DFT-PBEsol gives a single Ru adatom on Ir(111) under 1.5% of biaxial compression (remark: not checked against measurements) a hopping diffusion barrier in the easiest direction of 0.269 eV.

RPBE gives a single Ta adatom on Cu(110) (remark: the same calculation in r2SCAN+rVV10 missed its lab check on barriers; the adatom is metastable, as it's lower once it enters or rearranges the surface) a hopping diffusion barrier in the easiest direction of 0.047 eV, a hopping diffusion barrier in the second easiest direction of 2.020 eV and a barrier for exchange with a surface atom of 0.047 eV.

r²SCAN+rVV10 gives a single Cu adatom on two layers of pseudomorphic Rh on Ru(0001) (remark: not checked against measurements; the slab's magnetism may be an artefact; the added element's arrangement is assumed) a hopping diffusion barrier in the easiest direction of 0.118 eV.

DFT-PBEsol predicts that a single Ru adatom on the Os(0001) surface (remark: the same calculation in r2SCAN+rVV10 missed its lab check on barriers; functionals disagree on its spin) has a hopping diffusion barrier in the easiest direction of 0.658 eV.

RPBE gives a single Rh adatom on the Mo(110) surface (remark: the same calculation in r2SCAN+rVV10 missed its lab check on barriers) a hopping diffusion barrier in the easiest direction of 0.599 eV.

RPBE predicts that a single N adatom on the Ag(111) surface (remark: the same calculation in r2SCAN+rVV10 missed its lab check on barriers) has a hopping diffusion barrier in the easiest direction of 0.286 eV.

r²SCAN+rVV10 gives a single Co adatom on two layers of pseudomorphic Cu on Co(0001) (remark: not checked against measurements; the added element's arrangement is assumed) a hopping diffusion barrier in the easiest direction of 0.017 eV.

DFT-PBEsol gives a single H adatom on 1L-MoS2 (remark: the same calculation in r2SCAN+rVV10 missed its lab check on barriers) a hopping diffusion barrier in the easiest direction of 0.225 eV.

HSE06//r²SCAN+rVV10 predicts that one Mo adatom on H/Si(100)-(2×1) with H–Si–Si–H dimers (remark: the same calculation in r2SCAN+rVV10 missed its lab check on barriers; the adatom is metastable, as it's lower once it enters or rearranges the surface; it may sink or react before it hops; it lies within the top layers, so is no ordinary adatom; assumes that the spin changes freely along the path) has a hopping diffusion barrier in the easiest direction of 0.890 eV.

RPBE gives a single Mo adatom on Ta(110) with Cu in a quarter of its top layer (remark: not checked against measurements; the added element's arrangement is assumed) a hopping diffusion barrier in the easiest direction of 1.164 eV and a barrier for exchange with a surface atom of 0.631 eV.

rev-vdW-DF2 gives a single Au adatom on θ-TaN(0001), with a full layer of NH in the places of the next N (remark: the same calculation in r2SCAN+rVV10 missed its lab check on barriers; an idealized termination) a hopping diffusion barrier in the easiest direction of 0.015 eV.

HSE06//r²SCAN+rVV10 predicts that an individual Ir atom on an uncovered MgO(100) substrate (remark: the same calculation in r2SCAN+rVV10 missed its lab check on barriers; assumes that the spin changes freely along the path) has a hopping diffusion barrier in the easiest direction of 0.649 eV.

rev-vdW-DF2 predicts that an individual Cu atom on an uncovered TiN(100) substrate (remark: the same calculation in r2SCAN+rVV10 missed its lab check on barriers; the program warned about an electronic state) has a hopping diffusion barrier in the easiest direction of 0.012 eV.

r²SCAN+rVV10 gives an individual O atom on an uncovered GaN(10-10) substrate (remark: this method missed its lab check on barriers; the search for paths was incomplete; the program warned about an electronic state) a hopping diffusion barrier in the easiest direction of 1.082 eV.

DFT-PBEsol predicts that a single Co adatom on 1L-WSe2 (remark: the same calculation in r2SCAN+rVV10 missed its lab check on barriers; assumes that the spin changes freely along the path) has a hopping diffusion barrier in the easiest direction of 1.400 eV.

DFT-PBEsol gives a single Cu adatom on W(110) with In in a quarter of its top layer (remark: not checked against measurements; the added element's arrangement is assumed) a hopping diffusion barrier in the easiest direction of 0.832 eV.

rev-vdW-DF2 predicts that a single Mo adatom on monolayer h-BN (remark: the same calculation in r2SCAN+rVV10 missed its lab check on barriers) has a hopping diffusion barrier in the easiest direction of 0.001 eV.

RPBE predicts that an Zr adatom on Zr(0001) (remark: the same calculation in r2SCAN+rVV10 missed its lab check on barriers; the slab's magnetism may be an artefact) has a hopping diffusion barrier in the easiest direction of 0.028 eV.